The band of the Si-O stretch of OH bonded to Si (mixed with the motion of the slab's own bonds; one mode per cell) at the reacting site after the step O-H* + InMe3 → O-InMe2* + CH4 on SiO2(101) (α-cristobalite, 4.9 single silanols/nm²) (1.6 nm² cell) was studied in r2SCAN+rVV10 (remark: the product may have lower forms), where its average length of the stretching bonds equals 1.628 Å, its longitudinal interatomic force constant (Cartesian IFC) of the bond equals 26.3 eV/Å² and its relative contribution of the named vibration to the band equals 77 %. Within DFT (PBEsol), the band of the antisymmetric Si-N stretch of NH bonded to two Si (mixed with the bend of NH bonded to two Si; one mode per cell) at the reacting site after the step N-H* + MoF6 → N-MoF5* + HF on β-Si3N4(0001) with 6.0 NH2 and 6.0 NH per nm² (1.5 nm² cell) (remark: the product may have lower forms) is found to have an average length of the stretching bonds of 1.716 Å. Within rev-vdW-DF2, the band of the Si-H stretch of SiH bonded to three Si (one mode per cell) at the reacting site after the step N-H* + SiMe3(NMe2) → N-SiMe3* + HNMe2 on NH2/H-terminated Si(100)-(2×1) (one of each per dimer, all NH2 on the same side of the dimer row) (1.2 nm² cell) (remark: the product may have lower forms) is found to have an average length of the stretching bonds of 1.507 Å. Within r2SCAN+rVV10, the band of the Si-O stretch of O bonded to two Al and Si (mixed with the skeletal bend at Si bonded to two C, N and O; one mode per cell) at the reacting site after the step O-H* + SiMe2(NMe2)2 → O-SiMe2(NMe2)* + HNMe2 on hydroxylated α-Al2O3(0001) slab bearing 15.3 bridging OH per square nanometer of surface (1.4 nm² cell) (remark: the product may have lower forms) is found to have an average length of the stretching bonds of 1.643 Å, a longitudinal interatomic force constant (Cartesian IFC) of the bond of 23.2 eV/Å² and a relative contribution of the named vibration to the band of 62 %. Within rev-vdW-DF2, the band of the antisymmetric Mo-C stretch of C bonded to Mo and O (mixed with the skeletal bend at Hf bonded to seven O; the higher in wavenumber of 2 such; 2 modes per cell) at the reacting site after the step Mo(CO)6 → Mo(CO)5* + CO on hydroxylated m-HfO2(-111) with 2.3 terminal and 2.3 bridging OH groups per nm² (1.3 nm² cell) (remark: the product may have lower forms) is found to have an average length of the stretching bonds of 1.996 Å. Within rev-vdW-DF2, the band of the Si-H stretch of SiH bonded to two Ge and Si (mixed with the Si-H stretch of SiH bonded to Ge and two Si; 2 modes per cell) on (2×1)-reconstructed Si0.5Ge0.5(100) surface with each dimer atom capped by a single H (1.2 nm² cell) (remark: one random arrangement of the alloy) is found to have an average length of the stretching bonds of 1.505 Å. The band of the symmetric Si-H stretch of SiH3 bonded to Ge (2 modes per cell) at the reacting site after the step Si2H6(g) → SiH3* + SiH3* (at the two atoms of one dimer (bare Ge and bare Ge)) on otherwise H-covered Ge(001)-2×1 (2.6 nm² cell) was studied in rev-vdW-DF2 (remark: the product may have lower forms), where its average length of the stretching bonds equals 1.496 Å. Within DFT (PBEsol), the band of the antisymmetric Al-N stretch of NH bonded to three Al (mixed with the skeletal bend at NH bonded to three Al; skeletal bend at Al bonded to F and three N; 7 modes per cell) on AlN(10-10), with one F on each top Al and one H on each top N (0.9 nm² cell) is found to have an average length of the stretching bonds of 1.892 Å. The band of the C-C stretch of CH bonded to two C and Ru (mixed with the bend of CH bonded to two C and Ru; the highest in wavenumber of 4 such; 2 modes per cell) at the reacting site after the step aniline → NHPh* + H* (aniline dissociates at a bond to H) on pristine Ru(0001) slab (1.0 nm² cell) was studied in rev-vdW-DF2 (remark: the product may have lower forms), where its average length of the stretching bonds equals 1.445 Å.